Ru(0001) (clean) vs. a-SiO2 (4.1 OH nm⁻²), initial uptake of (benzene)(1,3-cyclohexadiene)ruthenium after the inhibitor aniline (100 Pa; a full layer wherever it stays), precursor partial pressure 10 Pa | transition-state theory on rev-vdW-DF2//r2SCAN+rVV10 (no better than guessing on published processes) (remark: this method missed its lab check on sticking probabilities; first steps on ideal surfaces, not a film's selectivity; one patch of a glass that a learned potential made; the limits are for a further step that takes 1 s or no time; the slab has a lower form; this approach missed its lab check on selectivity; uptake on Ru(0001) is rough; uptake on SiO2 may be too low) | lower limit of the common logarithm of the Ru(0001)-to-SiO2 uptake-rate ratio at 150 °C -2.6 | lower limit of the common logarithm of the Ru(0001)-to-SiO2 uptake-rate ratio at 250 °C -2.0 | lower limit of the common logarithm of the Ru(0001)-to-SiO2 uptake-rate ratio at 350 °C -1.7 | upper end of the range of log10(rate on Ru(0001) / rate on SiO2) for uptake at 150 °C 0.8 | upper end of the range of log10(rate on Ru(0001) / rate on SiO2) for uptake at 250 °C 3.3 | upper end of the range of log10(rate on Ru(0001) / rate on SiO2) for uptake at 350 °C 5.0